ferroelectric LiTaO3 in R3c, (11-20) surface, 7.7 Å film / DFT (PBE) (remark: doubtful: it includes the strain energy of another functional's geometry) / surface energy 1.31 J/m2
Cd3SeTe2 in Imm2, no. 44, (010) surface plane, 20.2 Å film / PBEsol+D3(BJ) (remark: doubtful: it includes the strain energy of another functional's geometry) / surface energy 0.54 J/m2
chalcopyrite-type CuPN2, (110) surface plane, 4.6 Å film / PET-OMAD-S (machine-learned potential) / surface energy 1.61 J/m2
AlAg2Sc in Fm-3m, no. 225, (110) surface plane, 6.9 Å film / PET-OMat-S (machine-learned potential) / surface energy 1.09 J/m2
Ni2CoFe in Pmmm, no. 47, (110) surface plane, 8.0 Å film / DFT (PBEsol) / surface energy 2.41 J/m2
Zn4Se2TeS in I-42m, no. 121, (100) surface plane, 11.4 Å film / DFT (r2SCAN) / surface energy 0.90 J/m2
FeCo in Cmmm, no. 65, (100) surface plane, 4.2 Å film / MEAM (force field) / surface energy 2.48 J/m2
Ni3Ta in Pmmn, no. 59, (100) surface plane, 6.4 Å film / DFT (PBE) / surface energy 2.20 J/m2
rock-salt lead telluride in Fm-3m, no. 225, (001) surface plane, 19.3 Å film / optB88-vdW / surface energy 0.34 J/m2
Mo3W2 in C2/m, no. 12, (100) surface plane, 6.4 Å film / DFT (PBEsol) / surface energy 3.53 J/m2
WNbSi4 in C2/m, no. 12, (100) surface plane, 8.0 Å film / DFT (PBE) / surface energy 2.03 J/m2
YSc2N3 in Immm, (010) surface, 9.4 Å film / DFT (PBE) / surface energy 1.03 J/m2
CdIn3 in P63/mmc, (0001) surface, 13.5 Å film / PBE+D3(BJ) (remark: doubtful: it includes the strain energy of another functional's geometry) / surface energy 0.57 J/m2
orthorhombic nickel germanide, (100) surface plane, 5.3 Å film / DFT (PBEsol) / surface energy 1.87 J/m2
CdMg3 in Pm-3m, no. 221, (111) surface plane, 5.0 Å film / DFT (PBE) (remark: doubtful: it includes the strain energy of another functional's geometry) / surface energy 0.49 J/m2
wurtzite aluminum arsenide in P63mc, no. 186, (10-10) surface plane, 7.0 Å film / r²SCAN+D3(BJ) (remark: doubtful: it includes the strain energy of another functional's geometry) / surface energy 0.87 J/m2
yttrium orthoaluminate (YAlO3) in R-3c, no. 167, (11-20) surface plane, 10.6 Å film / DFT (PBE) / surface energy 1.22 J/m2
MnVBe in Ama2, no. 40, (010) surface plane, 3.9 Å film / DFT (PBEsol) (remark: doubtful) / surface energy 3.19 J/m2
Al2Cu in Cmcm, (010) surface, 17.5 Å film / PET-OMat-S (machine-learned potential) / surface energy 1.09 J/m2
cubic GaMo4S8, (001) surface plane, 14.5 Å film / MACE-MPA-0 (machine-learned potential) / surface energy 0.55 J/m2
Ni2B in I4/mcm, (101) surface, 6.5 Å film / DFT (PBE) / surface energy 2.24 J/m2
D023 zirconium trialuminide in I4/mmm, no. 139, (100) surface plane, 8.0 Å film / SevenNet-0 (machine-learned potential) / surface energy 1.51 J/m2
pyrite-type iridium ditelluride, (001) surface plane, 13.1 Å film / vdW-DF-cx (remark: doubtful: it includes the strain energy of another functional's geometry) / surface energy 0.79 J/m2
Pd2GeSi in Pmn21, no. 31, (100) surface plane, 5.2 Å film / DFT (r2SCAN) (remark: doubtful: it includes the strain energy of another functional's geometry) / surface energy 1.26 J/m2
wurtzite AlN in P63mc, (11-20) surface, 9.4 Å film / r²SCAN+D4 / surface energy 2.73 J/m2
germanium (Ge) in P63/mmc, no. 194, (0001) surface plane, 17.4 Å film / r²SCAN+SOC (remark: doubtful: it includes the strain energy of another functional's geometry) / surface energy 0.27 J/m2; vs observed: Ge (Fd-3m): surface energy = 1.06 J/m² ({111} implied)
TiGeSi in Fdd2, no. 43, (100) surface plane, 3.7 Å film / SevenNet-0 (machine-learned potential) / surface energy 1.31 J/m2
NbTaP4 in Cm, no. 8, (010) surface plane, 4.9 Å film / PW91 (remark: doubtful: it includes the strain energy of another functional's geometry) / surface energy 1.97 J/m2
Mo2W in I4/mmm, no. 139, (001) surface plane, 4.7 Å film / PET-OMAD-S (machine-learned potential) / surface energy 3.62 J/m2
IrCoSi4 in P4/mmm, no. 123, (101) surface plane, 6.4 Å film / PET-OMat-S (machine-learned potential) / surface energy 1.07 J/m2
GeSiO4 in Cc, no. 9, (010) surface plane, 13.3 Å film / PET-MAD-S 1.6 (machine-learned potential) / surface energy 1.26 J/m2
CoFe4 in C2/m, no. 12, (100) surface plane, 3.5 Å film / DFT (PBEsol) (remark: doubtful) / surface energy 3.50 J/m2